DFT results

GGA-PBEsol predicts that FrCsPtH2 [I4mm] (1 + 1 superlattice) has a formation energy of -0.27 eV/atom.

WC predicts that 3R-silver gallate (remark: doubtful: it includes the strain energy of another functional's geometry) has a formation energy of -1.31 eV/atom.

GGA-PBEsol predicts that In$_4$HgSeTeS [P2/m] (m/n superlattice, m = 1, n = 1) has a formation energy of -0.29 eV/atom.

SCAN predicts that MoAs (molybdenum monoarsenide) [P-6m2] has a formation energy of -0.26 eV/atom.

HSE gives CoIn$_2$ [P4/mmm] (remark: doubtful: it includes the strain energy of another functional's geometry) a formation energy of 0.18 eV/atom.

mBEEF predicts that ZnSnAsP [P-4] (m/n superlattice, m = 2, n = 2) (remark: doubtful: it includes the strain energy of another functional's geometry) has a formation energy of -0.21 eV/atom.

LDA gives Ca$_4$Cu$_3$Ag$_3$Ga$_2$ [R-3m] (m/n superlattice, m = 1, n = 1) (remark: doubtful: it includes the strain energy of another functional's geometry) a formation energy of -0.27 eV/atom.

mBEEF gives 1T-MnSe2 [P-3m1] (remark: doubtful: it includes the strain energy of another functional's geometry) a formation energy of -0.52 eV/atom. Experimentally, MnSe2 (Pa-3) has a formation enthalpy of -180.5 kJ/mol, or -0.6236 eV/atom (single crystal, 298.15 K, recalculated from 630-760 K with estimated heat capacity, emf).

RPA@r2SCAN gives TiCo$_2$P$_2$ [P-3m1] a formation energy of -0.71 eV/atom.

GGA-PBEsol predicts that Ce$_2$Se$_2$BrCl [P-4m2] (m/n superlattice, m = 1, n = 1) has a formation energy of -1.85 eV/atom.

HSE predicts that MgAuB4 [P6/mmm] (2 + 2 superlattice) (remark: doubtful: it includes the strain energy of another functional's geometry) has a formation energy of 0.29 eV/atom.

GGA-PBEsol predicts that HfTiCr4 [Pmma] (2 + 2 superlattice) has a formation energy of -0.10 eV/atom.

MACE-MPA-0 (machine-learned potential) gives NaLiTiCrSe$_4$ [P2] (m/n superlattice, m = 2, n = 2) a formation energy of -0.99 eV/atom.

PET-OMat-S (machine-learned potential) gives BeMgCdSSe$_2$ [Pmn2$_1$] (m/n superlattice, m = 2, n = 2) a formation energy of -0.86 eV/atom.

HSE gives AlGaSe$_3$ [Pmm2] (m/n superlattice, m = 2, n = 2) a formation energy of -0.84 eV/atom.

r²SCAN gives YGaGe [P2/c] (2 + 2 superlattice) a formation energy of -0.67 eV/atom.

MACE-MPA-0 (machine-learned potential) predicts that GdLuO3 [P-3m1] (2 + 2 superlattice) has a formation energy of -3.67 eV/atom.

GGA-PBEsol gives BaSrMg$_4$Cu$_2$In$_2$ [P4mm] (m/n superlattice, m = 1, n = 1) a formation energy of -0.16 eV/atom.

rVV10 predicts that CoAgPtNiAl$_4$ [Pmm2] (m/n superlattice, m = 2, n = 2) has a formation energy of -0.53 eV/atom.

r²SCAN predicts that D023 titanium trialuminide has a formation energy of -0.45 eV/atom. In experiments on TiAl3 (γ, I4/mmm), the formation enthalpy is -142.3 kJ/mol.

GGA-PBEsol predicts that Hf$_2$Cu$_2$SnSiP$_2$ [P-4m2] has a formation energy of -0.59 eV/atom.

r2SCAN+rVV10 gives BiNbO$_4$ (bismuth orthoniobate) [Cmc2$_1$] a formation energy of -2.38 eV/atom.

r2SCAN-L predicts that Ir$_3$Si$_2$ [P-3m1] (remark: doubtful: it includes the strain energy of another functional's geometry) has a formation energy of -0.56 eV/atom.

TM gives AuB$_2$ [P6/mmm] a formation energy of 0.65 eV/atom.

PET-OMAD-S+D3(BJ) (machine-learned potential) predicts that SbGaSe$_2$Te [R3m] has a formation energy of -0.20 eV/atom.

HSE gives CaMgPb$_2$P$_4$ [P222$_1$] (m/n superlattice, m = 2, n = 2) a formation energy of -0.20 eV/atom.

RPA@PBEsol gives TaFeNi$_2$ [P4/mmm] (remark: doubtful: it includes the strain energy of another functional's geometry) a formation energy of -0.18 eV/atom.

MS2 predicts that Ti$_3$Ag$_3$Pt$_2$ [R-3m] (m/n superlattice, m = 1, n = 1) (remark: doubtful: it includes the strain energy of another functional's geometry) has a formation energy of -0.21 eV/atom.

SevenNet-l3i5 (machine-learned potential) gives FeNi4 [I4/m] a formation energy of -0.08 eV/atom.

HSE gives HfZrNi4Si4 [Cmmm] (1 + 1 superlattice) (remark: doubtful: it includes the strain energy of another functional's geometry) a formation energy of -0.85 eV/atom.

HSE gives Yb$_2$PdPtSb$_2$ [Pmn2$_1$] (m/n superlattice, m = 2, n = 2) a formation energy of -0.95 eV/atom.

GGA-PBEsol predicts that Ti$_6$AlSn [P-3m1] (m/n superlattice, m = 2, n = 2) has a formation energy of -0.32 eV/atom.